[TM] Y₂GeO₅ [C2/c], zinc substitutional on germanium (ZnGe), 1 out of 4: total magnetic moment per cell = 2 Bohr magnetons, largest atomic spin magnetic moment = 0.509 Bohr magnetons
[mBEEF] thallium gallium fluoride (TlGaF₆) [R-3], zinc substitutional on gallium (ZnGa), 1 out of 4: total magnetic moment per cell = 1 Bohr magnetons, largest atomic spin magnetic moment = 0.217 Bohr magnetons
[DFT-LDA] rock-salt KH, neutral hydrogen vacancy defect (VH), 32-atom supercell: total magnetic moment per cell = 1 Bohr magnetons, largest atomic spin magnetic moment = 0.123 Bohr magnetons
[DFT (r2SCAN)] copper oxide (CuO) [P4₂/mmc], molybdenum substitutional on copper (MoCu), 1 out of 16 (remark: doubtful: the cells may be in different spin or electronic states, so their differences needn't come from the stated change): total magnetic moment per cell = 2.26 Bohr magnetons
[PBEsol+U+SOC] beryllium silver tin sulfide (BeAg₂SnS₄) [I-4], vanadium substitutional on tin, 1 out of 4: total magnetic moment per cell = 1.002 Bohr magnetons, largest atomic spin magnetic moment = 1.276 Bohr magnetons, maximum absolute site-resolved orbital moment m_orb = 0.031 Bohr magnetons
[DFT (PBEsol)] magnesium lanthanum zirconium oxide (MgLa₂ZrO₆) [P2₁/c], barium substitutional on lanthanum (BaLa), 1 out of 8: total magnetic moment per cell = 0.998 Bohr magnetons, largest atomic spin magnetic moment = 0.129 Bohr magnetons
[DFT (r2SCAN)] hexagonal BaTiO3 [P63/mmc], P substituting for O (site 1 of 2), 1 in 18 (remark: doubtful: the moment doesn't fit the electron count, so bands are partly filled on this k-mesh): total magnetic moment per cell = 0.760 Bohr magnetons, largest atomic spin magnetic moment = 0.393 Bohr magnetons
[DFT (PBEsol)] Ni-Ag compound Ni₇Ag₂ [P-31m], neutral nickel vacancy defect (VNi) (next to 6 Ag and 6 Ni), 27-atom supercell (remark: doubtful): total magnetic moment per cell = 11.46 Bohr magnetons
[r2SCAN+D4] ordered Mg₀.₂₅Cd₀.₅Hg₀.₂₅S [Pm], neutral mercury vacancy defect (VHg), 32-atom supercell (remark: doubtful: the moment doesn't fit the electron count, so bands are partly filled on this k-mesh): total magnetic moment per cell = 1.884 Bohr magnetons, largest atomic spin magnetic moment = 0.234 Bohr magnetons
[HSE06+D3(BJ)] indium selenide (In₃Se₄) [R-3m], manganese substitutional on indium (MnIn) (3-fold site), 1 out of 12: total magnetic moment per cell = 4.92 Bohr magnetons, largest atomic spin magnetic moment = 4.527 Bohr magnetons
[MS-B86bl] CdAl₄As₄S [R3m], germanium substitutional on aluminum (GeAl) (site 3 of 4), 1 out of 16 (remark: doubtful: the moment doesn't fit the electron count, so bands are partly filled on this k-mesh): total magnetic moment per cell = 0.754 Bohr magnetons, largest atomic spin magnetic moment = 0.116 Bohr magnetons
[PBEsol+SOC] ilmenite CdSnO₃, gadolinium substitutional on cadmium (GdCd), 1 out of 8 (remark: doubtful): total magnetic moment per cell = 6.924 Bohr magnetons, largest atomic spin magnetic moment = 6.730 Bohr magnetons, maximum absolute site-resolved orbital moment m_orb = 0.022 Bohr magnetons
[DFT (PBEsol)] ordered KCaP₀.₅As₀.₅ [P4mm], germanium substitutional on arsenic (GeAs), 1 out of 4: total magnetic moment per cell = 1 Bohr magnetons, largest atomic spin magnetic moment = 0.400 Bohr magnetons
[r2SCAN+rVV10] ε-FeSi [P2₁3], copper substitutional on silicon (CuSi), 1 out of 16 (remark: doubtful: the moment doesn't fit the electron count, so bands are partly filled on this k-mesh): total magnetic moment per cell = 20.47 Bohr magnetons, largest atomic spin magnetic moment = 2.161 Bohr magnetons
[optB88-vdW] CsRbHCl [R3m], neutral cesium interstitial (Csᵢ), 28-atom supercell: total magnetic moment per cell = 1 Bohr magnetons, largest atomic spin magnetic moment = 0.251 Bohr magnetons
[PBEsol+SOC] scandium vanadium aluminum oxide (Sc₂VAlO₆) [R3], manganese substitutional on vanadium (Mn_V), 1 out of 4: total magnetic moment per cell = 9.996 Bohr magnetons, largest atomic spin magnetic moment = 4.168 Bohr magnetons, maximum absolute site-resolved orbital moment m_orb = 0.065 Bohr magnetons
[BLYP] titanium palladium silicide (TiPdSi) [Pnma], manganese substitutional on titanium (MnTi), with 25% manganese (remark: doubtful: the moment doesn't fit the electron count, so bands are partly filled on this k-mesh): total magnetic moment per cell = 3.134 Bohr magnetons, largest atomic spin magnetic moment = 3.240 Bohr magnetons
[SCAN+rVV10] lead cadmium sulfide (PbCd₇S₈) [Amm2], neutral cadmium vacancy defect (VCd) (site 3 of 4), 32-atom supercell (remark: doubtful): total magnetic moment per cell = 0.117 Bohr magnetons, largest atomic spin magnetic moment = 0.018 Bohr magnetons
[SCAN+rVV10] HfSn3S6Se2 [P3m1], neutral Sn interstitial, 36-atom cell (remark: doubtful: the moment doesn't fit the electron count, so bands are partly filled on this k-mesh): total magnetic moment per cell = 0.625 Bohr magnetons, largest atomic spin magnetic moment = 0.033 Bohr magnetons
[vdW-DF-cx] ordered Cs₀.₅K₀.₅CdP [P-3m1], neutral phosphorus vacancy defect (VP), 24-atom supercell (remark: doubtful): total magnetic moment per cell = 0.000 Bohr magnetons, largest atomic spin magnetic moment = 0.000 Bohr magnetons
[r2SCAN+D3(BJ)-ATM] orthorhombic LaYO3 [Pnma], As substituting for O (4-fold site), 1 in 24: total magnetic moment per cell = 1 Bohr magnetons, largest atomic spin magnetic moment = 0.474 Bohr magnetons
[SCAN+rVV10] Cs₅Nb₂S₄Cl₉ [Immm], tungsten substitutional on niobium (WNb), 1 out of 4: total magnetic moment per cell = 1.003 Bohr magnetons, largest atomic spin magnetic moment = 0.189 Bohr magnetons
[DFT (r2SCAN)] Ba₂TbSbO₆ [Fm-3m], gadolinium substitutional on terbium (GdTb), 1 out of 4: total magnetic moment per cell = 25 Bohr magnetons, largest atomic spin magnetic moment = 6.830 Bohr magnetons
[optB86b-vdW] Sb₃Te₂S [P-3m1], neutral boron interstitial (Bᵢ), 48-atom supercell (remark: doubtful): total magnetic moment per cell = 0.000 Bohr magnetons, largest atomic spin magnetic moment = 0.000 Bohr magnetons